Crystal; System; Method; Remark; Initial-state oxygen 1s core-electron binding energy minus its mean value in the film without defects [eV]; Initial-state oxygen 1s core-electron binding energy minus that of the same atom without the defect [eV]
amorphous InGaZnO4 of low density (5.24 g/cm³); "O atom (bonded to 2 In and 1 Zn; 3.25 Å from the defect) at interstitial H (charge -1; as H on metal; nearest metals In at 1.8 Å, In at 1.9 Å, Zn at 2.6 Å, Ga at 2.8 Å and In at 3.4 Å)"; r²SCAN; "not checked against measurements; a learned potential made the glass; usually not the lowest form at this charge; includes a lasting rearrangement of the glass; without the cell's charged background, about 0.2 eV higher per unit of positive charge; with the core hole its sign may differ"; -0.44; -0.12